First-principles data

| Compound | Symmetry | Case | Theory | Remark | Calculated energy gap Eg of the pristine crystal (no fault) [eV] |
|---|---|---|---|---|---|
| SeZn | F-43m | (111) coherent twin boundary, ortho-twin, ε⊥ = −3%, work term at constant σ⊥ included, boundary spacing 35 Å | HSE06 on r2SCAN geometries | not checked against measurements | 2.418 |
| CdS | P6_3mc | (10-10) IDB*, 3% compressive strain normal to the plane, including the work done against the constant normal stress, periodic repeat of 28 Å | TASK on r2SCAN geometries | not checked against measurements | 2.749 |